Computed values

InMe3 adsorbed on GaN(0001), with three F for every four top Ga atoms, coverage 0.95 per nm², reacted: split into InC2H6 (on F and Ga) and CH3 (on Ga), 1 In-C bond opened / RPBE-D3//r2SCAN+rVV10 (remark: not checked against measurements; the slab has an unscreened polarization field) / E_ads for reactive adsorption from the gas phase (negative if exothermic): -3.24 eV